DFT-HSE06 gives orthorhombic Pd4Au3(110) surface (space group No. 71) (11.4 Å thick) a density of electronic states g(E) within roughly 0.2 eV on either side of the Fermi level of 0.638 states/eV per atom. DFT-PBEsol predicts that tetragonal CaPtAl (space group No. 129) has a density of electronic states g(E) within roughly 0.2 eV on either side of the Fermi level of 0.513 states/eV per atom. DFT-HSE06 gives a slab model of the (11-20) surface of NiAuIn2 (around 8 angstroms thick, outermost indium swapped out for aluminum) a density of electronic states g(E) within roughly 0.2 eV on either side of the Fermi level of 0.363 states/eV per atom. DFT-r2SCAN gives tetragonal SrRh2As2(101) surface (space group No. 139) (11.4 Å thick) a density of electronic states g(E) within roughly 0.2 eV on either side of the Fermi level of 0.400 states/eV per atom. DFT-HSE06 predicts that monoclinic Sr2Ga2Ge(010) surface (space group No. 12) (8.4 Å thick) has a density of electronic states g(E) within roughly 0.2 eV on either side of the Fermi level of 0.461 states/eV per atom. OFR2 gives tetragonal BaCa4Zn (space group No. 123) a density of electronic states g(E) within roughly 0.2 eV on either side of the Fermi level of 1.286 states/eV per atom. BLYP gives hexagonal Ru2Co (space group No. 187) a density of electronic states g(E) within roughly 0.2 eV on either side of the Fermi level of 1.025 states/eV per atom, a spin polarization near the Fermi level of -7.74 % and a highest spin magnetic moment among all atomic sites of 1.084 μB. DFT (LDA) predicts that a two-dimensional (2D) nanosheet of orthorhombic NbSe5 (space group No. 63) (2L) has a density of electronic states g(E) within roughly 0.2 eV on either side of the Fermi level of 0.322 states/eV per atom. DFT-HSE06 predicts that monoclinic Nb2TiC3(010) surface (space group No. 12) (4.7 Å thick) has a density of electronic states g(E) within roughly 0.2 eV on either side of the Fermi level of 0.253 states/eV per atom. HISS predicts that tetragonal V4W3Cr(110) surface (space group No. 123) (10.7 Å thick) has a density of electronic states g(E) within roughly 0.2 eV on either side of the Fermi level of 0.667 states/eV per atom. r2SCAN+SOC predicts that the (110) surface of CeSi2 (space group I41/amd) (7.1 Å film) (remark: doubtful: the average over energy may be far from the value at the Fermi level itself, and can even change the other way) has a density of electronic states g(E) within roughly 0.2 eV on either side of the Fermi level of 2.029 states/eV per atom. DFT-PBEsol predicts that a slab model of the (10-10) surface of Be2Re (slab thickness of about 11 Å) has a density of electronic states g(E) within roughly 0.2 eV on either side of the Fermi level of 0.464 states/eV per atom. DFT (LDA) gives monoclinic VNiGe(110) surface (space group No. 11) (11.3 Å thick) a density of electronic states g(E) within roughly 0.2 eV on either side of the Fermi level of 0.886 states/eV per atom. r2SCAN+SOC gives rhombohedral BaSrF2(11-20) surface (space group No. 166) (6.6 Å thick) a density of electronic states g(E) within roughly 0.2 eV on either side of the Fermi level of 0.316 states/eV per atom. r2SCAN+rVV10 gives a two-dimensional (2D) nanosheet of rhombohedral Ag2MoBr6 (space group No. 148) (2L) a density of electronic states g(E) within roughly 0.2 eV on either side of the Fermi level of 0.610 states/eV per atom, a spin polarization near the Fermi level of 93.84 % and a highest spin magnetic moment among all atomic sites of 1.967 μB. DFT (LDA) predicts that Ta5Mo3 (space group C2/m) has a density of electronic states g(E) within roughly 0.2 eV on either side of the Fermi level of 0.795 states/eV per atom. DFT-HSE06 predicts that tetragonal CoPt5Ni4(110) surface (space group No. 123) (7.6 Å thick) has a density of electronic states g(E) within roughly 0.2 eV on either side of the Fermi level of 0.360 states/eV per atom, a spin polarization near the Fermi level of -18.33 % and a highest spin magnetic moment among all atomic sites of 2.509 μB. DFT-PBEsol gives tetragonal Y4Au5In (space group No. 123) a density of electronic states g(E) within roughly 0.2 eV on either side of the Fermi level of 0.600 states/eV per atom. DFT-HSE06 gives orthorhombic TaMoSi (space group No. 46) a density of electronic states g(E) within roughly 0.2 eV on either side of the Fermi level of 0.502 states/eV per atom. DFT-HSE06 gives orthorhombic NiAsS(010) surface (space group No. 29) (11.2 Å thick) a density of electronic states g(E) within roughly 0.2 eV on either side of the Fermi level of 0.396 states/eV per atom. DFT-HSE06 predicts that tetragonal Mg2ScZn (space group No. 99) has a density of electronic states g(E) within roughly 0.2 eV on either side of the Fermi level of 0.487 states/eV per atom and an average Fermi velocity of 5.832 10⁵ m/s. DFT-HSE06 gives a slab model of the (100) surface of Ta4Rh5 (~8 Å thick ({110} of the parent cubic lattice), outermost Rh replaced by Co) (remark: doubtful: the result may owe much to the strain of another method's geometry) a density of electronic states g(E) within roughly 0.2 eV on either side of the Fermi level of 0.549 states/eV per atom. BEEF-vdW gives cubic IrRhZnSi(110) surface (space group No. 216) (8.4 Å thick) a density of electronic states g(E) within roughly 0.2 eV on either side of the Fermi level of 0.472 states/eV per atom. DFT-r2SCAN predicts that hexagonal ScAuSi(11-20) surface (space group No. 187) (8.4 Å thick) has a density of electronic states g(E) within roughly 0.2 eV on either side of the Fermi level of 0.500 states/eV per atom.